Simulation summary

[ωB97M-V//PBE0-D3(BJ)] gas-phase reaction Hf(MeCp)(NEt2)3 → Hf(MeCp)(NEt2)2 + NEt2 (remark: not checked against measurements): BDE at 298 K = 374.6 kJ mol⁻¹, reaction free energy at 298 K and 1 bar = 306 kJ mol⁻¹, reaction free energy at 500 K and 1 bar = 261 kJ mol⁻¹, reaction free energy at 700 K and 1 bar = 217 kJ mol⁻¹